Calculations on orthorhombic KCuZrF7 (Cmcm) with r2SCAN yield a calculated lowest direct bandgap of 1.60 eV.